Q: What does r2SCAN give for TlPt(SO₄)₂ (C2/m)?
A: The hole mass along the b-axis is 4.4 m_0 and the hole eff. mass (a direction) is 17 m_0.

Q: What does r2SCAN give for monoclinic NiZrHfP (P2<sub>1</sub>/m, no. 11)?
A: The imaginary part of the interband dielectric function at 3 eV is 13 and the imaginary part of the interband dielectric function at 5 eV is 11.

Q: What does r²SCAN+rVV10 give for trigonal SnTlCsCl<sub>6</sub> (P312, no. 149)?
A: The energy offset between the first and second valence bands is 0.52 eV.

Q: What does r²SCAN+rVV10 give for monoclinic GaCs<sub>3</sub>Se<sub>3</sub> (P2<sub>1</sub>/c, no. 14)?
A: The hull distance is 0.0 meV per atom, the E<sub>coh</sub> per atom is 3.24 eV per atom and the volumetric mass density is 4.52 g/cm^3.